First-principles data

monoclinic Y3NTe3 [P21/c, monoclinic]
functional: r2SCAN+rVV10 shifted to the HSE06 gap
calculated onset energy in excess of the band gap E_g: 0.37 eV
E_onset (direct absorption, α = 10/μm): 2.50 eV
α_dir(589 nm): 0.31 per μm
ideal solar cell efficiency η (thickness L = 0.5 μm, direct absorption): 16.7 %

CeCu2NpO2S2 [P4mm]
functional: r2SCAN shifted to the HSE06 gap
calculated onset energy in excess of the band gap E_g: 0.35 eV
E_onset (direct absorption, α = 10/μm): 3.12 eV
α_dir(589 nm): 0.00 per μm
ideal solar cell efficiency η (thickness L = 0.5 μm, direct absorption): 12.1 %

tetragonal Sr2NiSbO6 [I4/m, tetragonal]
functional: r2SCAN+U shifted to the HSE06 gap
calculated onset energy in excess of the band gap E_g: 0.69 eV
E_onset (direct absorption, α = 10/μm): 2.00 eV
α_dir(589 nm): 27 per μm
ideal solar cell efficiency η (thickness L = 0.5 μm, direct absorption): 13.5 %

trigonal Cs2GdHoSe4 [P-3m1, trigonal]
functional: r2SCAN+rVV10 shifted to the HSE06 gap
remark: 4f levels left out
calculated onset energy in excess of the band gap E_g: 0.58 eV
E_onset (direct absorption, α = 10/μm): 3.41 eV
α_dir(589 nm): 0.00 per μm
ideal solar cell efficiency η (thickness L = 0.5 μm, direct absorption): 3.7 %

rhombohedral KAcPo2 [R-3m, rhombohedral]
functional: r2SCAN shifted to the HSE06 gap with spin–orbit coupling
calculated onset energy in excess of the band gap E_g: 0.47 eV
E_onset (direct absorption, α = 10/μm): 2.16 eV
α_dir(589 nm): 8.0 per μm
ideal solar cell efficiency η (thickness L = 0.5 μm, direct absorption): 16.7 %

trigonal CeMgI6 [P-31m, trigonal]
functional: r2SCAN+rVV10 shifted to the HSE06 gap
calculated onset energy in excess of the band gap E_g: 0.22 eV
E_onset (direct absorption, α = 10/μm): 2.09 eV
α_dir(589 nm): 10 per μm
ideal solar cell efficiency η (thickness L = 0.5 μm, direct absorption): 23.3 %

tetragonal Ag2MgGeSe4 [I-4, tetragonal]
functional: r2SCAN+rVV10 shifted to the HSE06 gap
calculated onset energy in excess of the band gap E_g: 0.14 eV
E_onset (direct absorption, α = 10/μm): 2.50 eV
α_dir(589 nm): 4.7 per μm
ideal solar cell efficiency η (thickness L = 0.5 μm, direct absorption): 27.1 %

monoclinic RbHgRu2O8 [C2/m, monoclinic]
functional: r2SCAN shifted to the HSE06 gap
calculated onset energy in excess of the band gap E_g: 0.19 eV
E_onset (direct absorption, α = 10/μm): 0.63 eV
α_dir(589 nm): 21 per μm
ideal solar cell efficiency η (thickness L = 0.5 μm, direct absorption): 7.7 %

triclinic KMnTiSe3 [P-1, triclinic]
functional: r2SCAN shifted to the HSE06 gap
calculated onset energy in excess of the band gap E_g: 0.15 eV
E_onset (direct absorption, α = 10/μm): 2.33 eV
α_dir(589 nm): 7.9 per μm
ideal solar cell efficiency η (thickness L = 0.5 μm, direct absorption): 26.2 %

tetragonal Rb4InSbBr12 [P4/mmm, tetragonal]
functional: r2SCAN+rVV10 shifted to the HSE06 gap
calculated onset energy in excess of the band gap E_g: 0.44 eV
E_onset (direct absorption, α = 10/μm): 1.97 eV
α_dir(589 nm): 16 per μm
ideal solar cell efficiency η (thickness L = 0.5 μm, direct absorption): 20.0 %

double perovskite Sr2HoRuO6
functional: r2SCAN shifted to the HSE06 gap
remark: 4f levels left out
calculated onset energy in excess of the band gap E_g: 0.53 eV
E_onset (direct absorption, α = 10/μm): 3.06 eV
α_dir(589 nm): 0.00 per μm
ideal solar cell efficiency η (thickness L = 0.5 μm, direct absorption): 5.8 %

monoclinic AgInGa4Te8 [C2, monoclinic]
functional: r2SCAN+rVV10 shifted to the HSE06 gap
calculated onset energy in excess of the band gap E_g: 0.71 eV
E_onset (direct absorption, α = 10/μm): 2.19 eV
α_dir(589 nm): 6.5 per μm
ideal solar cell efficiency η (thickness L = 0.5 μm, direct absorption): 18.9 %